DFT results

Within r²SCAN+rVV10 with HSE06 band edges, P212121 BeO2H2 (001)/Fm-3m PbSe (110), coincidence cell 3 is found to have a band offset VBM(BeO2H2) − VBM(PbSe) of -4.03 eV and a band offset CBM(BeO2H2) − CBM(PbSe) of 3.26 eV.